First-principles data

With DFT (PBEsol), we obtain for CoNiGa2 (space group P4/mmm, no. 123) ((3+3) SL) a D(E) averaged from about 0.4 eV below to about 0.4 eV above E_F of 0.529 states/eV per atom, a spin polarisation near the Fermi level of 3.58 % and a maximum local spin moment of 0.319 μB.
With DFT (PBEsol), we obtain for Sc4AuCuAgCd (space group R-3m, no. 166) ((2+2) SL) a computed E_gap of 0.00 eV.
With MS2, we obtain for ordered Mo0.5W0.5Ge2 (space group Cmmm, no. 65) ((1+1) SL) a D(E) averaged from about 0.4 eV below to about 0.4 eV above E_F of 0.239 states/eV per atom.
With r2SCAN meta-GGA, we obtain for LuScMn2Ru2Si2Ge2 (space group C222, no. 21) ((1+1) SL) an atomic volume of 16.1 A^3/atom.
Calculations on ordered Na0.5Li0.5BC (space group P-3m1, no. 164) ((3+3) SL) with r2SCAN meta-GGA yield an atomic volume of 8.5 A^3/atom.
Calculations on InSn (space group P-3m1, no. 164) ((2+2) SL) with HSE06 hybrid DFT yield a D(E) averaged from about 0.4 eV below to about 0.4 eV above E_F of 0.480 states/eV per atom.
With WC, we obtain for NbTiWCo (space group P4mm) a computed E_gap of 0.00 eV.
With PET-OMat-S (machine-learned potential), we obtain for Cr4In (space group I4/m) (remark: not the ground state) an elastic stiffness coefficient c44 of 62.33 GPa, a largest normal-mode wavenumber at the simulation cell's Brillouin-zone center of 292.1 1/cm, a Hill-averaged Poisson ratio of 0.349, a polycrystalline longitudinal sound velocity of 5.719 km s⁻¹, a transverse acoustic velocity v_T in polycrystalline form of 2.757 km s⁻¹ and a Debye characteristic temperature from elastic data of 389.8 K.
With r2SCAN meta-GGA, we obtain for Pd4NiCu3 (space group P4/mmm, no. 123) an atomic volume of 13.2 A^3/atom.
Calculations on Nb3Zn (space group Pm-3n, no. 223) with SevenNet-0 (machine-learned potential) yield a polycrystalline shear modulus in the Voigt-Reuss-Hill approximation of 27.91 GPa, a Young's modulus (Voigt–Reuss–Hill average) of 78.94 GPa, an elastic stiffness coefficient c11 of 183.3 GPa, an elastic stiffness coefficient c12 of 138.6 GPa, an elastic stiffness coefficient c44 of 32.39 GPa and a largest normal-mode wavenumber at the simulation cell's Brillouin-zone center of 183.1 1/cm.
Calculations on Co4NiPt (space group P2_1/m, no. 11) ((4+4) SL) with DFT (PBEsol) yield a D(E) averaged from about 0.4 eV below to about 0.4 eV above E_F of 1.125 states/eV per atom, a spin polarisation near the Fermi level of -56.98 % and a maximum local spin moment of 1.711 μB.
Calculations on a free-standing 2D crystal of cadmium bromide (CdBr2) with PBEsol+D3 yield an electron affinity (EA) of 4.09 eV.